DFT results

According to r2SCAN, pyrite-type RuTe2 has a mass per unit volume of 8.85 g/cm3, an energy relative to competing phases of 11 meV atom⁻¹ and a cohesive energy (E_coh) of 4.00 eV per atom. In experiments on it, the density is 9.066 g/cm³ (pyrite).